DFT results

Compound  Space group  Case  measured  Theory  Remark  Surface energy [J m⁻²]
CoNiSi4  Pmmn  (100) surface, 7.5 Å film  -  DFT (LDA)  doubtful: it includes the strain energy of another functional's geometry  2.00
HfTi₃N₄(110) slab  P4/mmm  10.9 Å thick film  -  DFT (PBE)  -  1.22
wurtzite AlSb  P63mc  (11-20) surface, 4.4 Å film  -  DFT (PBE)  -  0.44
θ-aluminum oxide(100) slab  -  17.4 Å thick film  Al2O3 (phase not stated): mean surface energy 0.9 J/m²  DFT (LDA)  doubtful: it includes the strain energy of another functional's geometry  0.97
Zr₂NbC₂N(10-10) slab  P-3m1  11.2 Å thick film  -  AM05  doubtful: it includes the strain energy of another functional's geometry  3.61
PtZnGa8  C222  (010) surface, 17.3 Å film  -  DFT (PBE)  -  0.58
WC-type vanadium nitride(11-20) slab  P-6m2  9.5 Å thick film  -  revPBE  doubtful: it includes the strain energy of another functional's geometry  3.08
dipotassium oxide (K₂O)  P-3  (0001) facet, 18.1 Å thick film  -  PBE+D3(BJ)  doubtful: it includes the strain energy of another functional's geometry  0.35
hafnium titanate (HfTiO₄)  P2₁  (100) facet, 9.7 Å thick film  -  AM05  doubtful: it includes the strain energy of another functional's geometry  1.35
AgAl(10-10) slab  R-3m  6.7 Å thick film  -  WC  doubtful: it includes the strain energy of another functional's geometry  0.94
barium carbonate (BaCO₃)  C2/m  (100) facet, 10.1 Å thick film  -  MACE-MPA-0 (machine-learned potential)  -  0.41
HfTiSi₂(100) slab  Pmn2₁  7.4 Å thick film  -  SevenNet-l3i5 (machine-learned potential)  -  1.86
CdZn2Se3  Imm2  (010) surface, 18.7 Å film  -  PBEsol+D3(BJ)  -  0.75
PdIn2  I4/mmm  (010) surface, 5.5 Å film  -  DFT (r2SCAN)  -  0.74
wurtzite magnesium telluride(10-10) slab  -  15.8 Å thick film  -  PBE+D3(BJ)  -  0.48
MgZn₂S₃(11-20) slab  R3m  3.8 Å thick film  -  r²SCAN+rVV10  doubtful: it includes the strain energy of another functional's geometry  0.57
CaF2-type nickel disilicide(110) slab  -  11.5 Å thick film  -  PET-OMat-S (machine-learned potential)  -  1.10
Cu  Fm-3m  (110) surface, 5.1 Å film  Cu (Fm-3m): mean surface energy 1.65 J/m²  AM05  doubtful: it includes the strain energy of another functional's geometry  1.90
Zn4SSeTe2  Cm  (010) surface, 6.3 Å film  -  SevenNet-l3i5 (machine-learned potential)  -  0.28
Pb₂SSe(100) slab  P4/nmm  4.3 Å thick film  -  DFT (LDA)  -  0.39
InGaN₂(010) slab  Cm  8.5 Å thick film  -  DFT (r2SCAN)  doubtful: it includes the strain energy of another functional's geometry  1.55
dizirconium silicide (Zr₂Si)  I4/mcm  (100) facet, 9.8 Å thick film  -  DFT (PBE)  doubtful: it includes the strain energy of another functional's geometry  2.44
SrPdCdGa₂(110) slab  P4/nmm  8.8 Å thick film  -  DFT (PBEsol)  -  0.98
Ga₂AlAs₂Sb(010) slab  Imm2  4.1 Å thick film  -  SevenNet-0 (machine-learned potential)  -  0.38